| Compound | Symmetry | Method | Result |
|---|---|---|---|
| Li₇NiN₂ (lithium nickel nitride) | R3̄m | r2SCAN meta-GGA | density 1.59 g/cm³; energy above competing phases 38 meV/atom; cohesive energy 2.85 eV/atom; states at Fermi level 0.16 per eV per atom |
| HoPd₂Ge (holmium palladium germanide) | Pnma | DFT (PBE) | density 10.17 g/cm³; energy above competing phases -26 meV/atom; states at Fermi level 0.34 per eV per atom |